Simulation summary

Task: estimate the optB88-vdW//rev-vdW-DF2 result for the reaction Rh(CH2CHCH2)(CO)2* → Rh(CH2CCH2)(CO)2* + H* on Si-terminated MnP-type RhSi(011) (axes b < a < c) precovered with 7.6 I per nm² (1.58 nm² cell) (remark: the same calculation in rev-vdW-DF2 missed its lab check on clean surfaces' barriers).
Answer: energy of the transition state relative to the gas-phase reactant 2.33 eV

Q: What does optB88-vdW//rev-vdW-DF2 give for the surface reaction CH₃CH₂I_ads → CH₂CH₂I_ads + H_ads on Rh(111) with 6.0 × 10¹⁴ cm⁻² of preadsorbed Cl (lateral cell area: 1.01 nm²) (remark: the same calculation in rev-vdW-DF2 missed its lab check on clean surfaces' barriers; any barrier to entering the layer is left out)?
A: The energy of the transition state relative to the gas-phase reactant is 0.13 eV.

Task: estimate the optB88-vdW//rev-vdW-DF2 result for the reaction SiH3N(CH3)2* → SiH2N(CH3)2* + H* on Si-terminated C54-TiSi2(111) precovered with 4.4 CH3CH(CH3)O per nm² (1.36 nm² cell) (remark: the same calculation in rev-vdW-DF2 missed its lab check on clean surfaces' barriers; the layer has a lower arrangement that the search missed; the surface itself rearranges; counts from the reactant's rearranged layer; the top may be too high, as its layer is in a higher form than the reactant's; the search may have missed a lower arrangement of the layer).
Answer: energy of the transition state relative to the gas-phase reactant 1.28 eV

Q: What does optB88-vdW//rev-vdW-DF2 give for Ru(CO)₅* dissociation to Ru(CO)₄* and CO* on the Al-terminated RuAl(100) surface at a precoverage of 16.1 H nm⁻² (lateral cell area: 1.61 nm²) (remark: the same calculation in rev-vdW-DF2 missed its lab check on clean surfaces' barriers; any barrier to entering the layer is left out)?
A: The energy of the transition state relative to the gas-phase reactant is -2.09 eV.